Simulation summary

VOBr (Pmmn) by r²SCAN+rVV10 => crystal density 4.54 g cm⁻³, energy relative to competing phases 15 meV atom⁻¹, cohesive energy per atom 5.08 eV atom⁻¹; vs experiment: density 4.53 g/cm³ (X-ray density)
AgP15 (P-1) by PBEsol-1/2 => Eg^dir − Eg (PBEsol-1/2) 0.16 eV
CoTiSi (Pnma), (101) surface by r2SCAN => r2SCAN molecular adsorption energy of H2O -1.07 eV
Na3AsSe3 (P2_13), neutral missing As atom, under arsenic-rich conditions by r²SCAN+rVV10 => energy of formation 2.08 eV
Al3Fe8 (R-3m) by r2SCAN => crystal density 6.58 g cm⁻³, energy relative to competing phases 25 meV atom⁻¹, cohesive energy per atom 4.55 eV atom⁻¹, DOS at the Fermi level 0.72 per eV per atom
InZn2AgPo4 (I-42m) by r²SCAN+rVV10 => (001) surface energy (lowest-energy termination) 0.361 J/m^2
V5Se2 (I4/mmm) by r²SCAN+rVV10 => maximum magnetic moment on an individual atom 1.05 Bohr magnetons, μ0M 0.02 T, absolute DOS spin polarization at EF 10 %, E(lowest non-FM order) − E(FM) -6 meV per magnetic atom
Ca8Ta11PO38 (P2), (001) surface by r2SCAN (remark: perhaps lowered by a distortion) => surface energy 0.94 J/m^2
In2Ba3O5F2 (I4/mmm), (001) surface by the study of adsorption in HSE06+D4 (starting from r²SCAN+rVV10's structures) => E_ads of CO (HSE06+D4) -0.19 eV
Ag2ZnSiTe4 (I-4) by r²SCAN, at 300 K with vibrations => mean atomic volume at T = 300 K (r²SCAN, lattice vibrations included) 30.16 Å³ per atom
GaLi5Ge2O8 (P2_1) by r2SCAN => formation energy from the elements -2.14 eV atom⁻¹
ZnNi4Zr (F-43m) by r2SCAN => mean atomic volume 12.6 Å³ per atom
Ga4SnSb2Te (I-4), (121) surface by r²SCAN+rVV10 => surface energy 0.70 J/m^2
Sb2S (P-3m1) by r²SCAN+rVV10 => γ (most stable face and termination) 0.24 J/m^2, Φ (lowest-energy face, lowest-energy termination) 4.73 eV
SnZnK2Te4 (I-42m) by HSE06 => calculated energy gap 1.28 eV
GeAs4Te7 (P-3m1), (10-13) surface by r²SCAN+D4 => surface energy 0.32 J/m^2
V2CuTe4 (C2/m) by r²SCAN+rVV10 (remark: the magnetic order is undecided) => maximum magnetic moment on an individual atom 1.96 Bohr magnetons, μ0M 0.27 T, absolute DOS spin polarization at EF 14 %, E(lowest non-FM order) − E(FM) 4 meV per magnetic atom
Cd8Zn3TcTe12 (P1) by r²SCAN+rVV10 => crystal density 5.76 g cm⁻³, energy relative to competing phases 96 meV atom⁻¹, cohesive energy per atom 2.58 eV atom⁻¹
Sc8C5 (C2/m) by r²SCAN+rVV10 => shear modulus 49 GPa, Young's modulus 127 GPa
RuSi2 (Cmce), temperature: 300 by r2SCAN => r2SCAN BTE lattice thermal conductivity along c at 300 K 18.79 W/m-K
Hf5NaN6 (C2/m) by r2SCAN => formation energy from the elements -1.78 eV atom⁻¹
Mn4NbTi5 (P4/mmm) by r2SCAN => formation energy from the elements -0.08 eV atom⁻¹
Nd8Ag7LiCs16Br48 (Fm-3m) by HSEsol => mean atomic volume 36.0 Å³ per atom
Al2VTi3N2 (P3m1) by r2SCAN => bulk modulus K 163 GPa
PrSn3 (Pm-3m) by r²SCAN+rVV10 (remark: 4f moments left out) => total magnetic moment per atom 0.00 μB/atom
double perovskite Sr2AlTaO6 (Fm-3m) by an optimally tuned hybrid with spin-orbit coupling => calculated energy gap 6.04 eV
Pd5Mo3 (Pmm2), (102) surface, slab: large by r2SCAN => meta-GGA (r2SCAN) adsorption energy for *S -2.903 eV
NbAgRb2Se4 (Fddd) by G0W0 from r²SCAN (with r²SCAN's spin-orbit coupling added) => calculated lowest direct energy gap at the G0W0 level including spin–orbit interaction 3.21 eV, smallest vertical gap minus band gap by single-shot GW including spin-orbit effects 0.07 eV
In2CdSe2S2 (F-43m), (311) surface by r2SCAN => surface energy 0.43 J/m^2
CrB-type YGe (Cmcm) by r²SCAN+rVV10 => mean atomic volume 22.5 Å³ per atom
ordered Sr0.5Ca0.5F2 (P4/mmm) by PBEsol's harmonic phonons => band gap shift due to zero-point motion in a fixed cell -692 meV, band gap renormalization at 300 K (fixed lattice) -942 meV
ilmenite SnMgO3 by r²SCAN, of the electrons alone, at long wavelengths => optical anisotropy Δn 0.089, refractive index 1.889